First-principles data

At the r²SCAN level, hexagonal MgBeSi2C3 (P63/mmc, #194) shows an optical dielectric constant calculated with r2SCAN of 7.20.
At the r²SCAN level, spinel Zr3N4 shows an optical dielectric constant calculated with r2SCAN of 8.93.
At the r²SCAN level, VSbO4 (I41/amd) shows an optical dielectric constant calculated with r2SCAN of 6.82.
At the r²SCAN level, triclinic Be2Sn3Se3S3Cl4 (P-1, #2) shows an optical dielectric constant calculated with r2SCAN of 4.17.
At the r²SCAN level, orthorhombic Bi2SiO5 (Cmc21, #36) shows an optical dielectric constant calculated with r2SCAN of 4.61.
According to r²SCAN, BaZrN2 (Pna21) has an optical dielectric constant calculated with r2SCAN of 5.91.
At the r²SCAN level, tetragonal TlSr2Nb3O10 (P4/mmm, #123) shows an optical dielectric constant calculated with r2SCAN of 4.65.
According to r²SCAN, pyrochlore-type Sc2Si2O7 has an optical dielectric constant calculated with r2SCAN of 4.11.
At the r²SCAN level, trigonal Ga2Al4O9 (P3c1, #158) shows an optical dielectric constant calculated with r2SCAN of 3.36.
According to r²SCAN, monoclinic Sr2Mg3Se5 (C2/m, #12) has an optical dielectric constant calculated with r2SCAN of 5.48.
According to r²SCAN, Zn5S3F4 (C2221) has an optical dielectric constant calculated with r2SCAN of 4.13.
At the r²SCAN level, cubic Ra2ZnTeO6 (Fm-3m, #225) shows an optical dielectric constant calculated with r2SCAN of 4.49.